Within r²SCAN, ZnZr2 [I4/mmm] (face: (0 0 1), rich: Zr) is found to have a γ_(001) (most stable termination, Zr-rich limit) of 1.50 J/m2 and a (001) work function (most stable termination, Zr-rich limit) of 3.62 eV.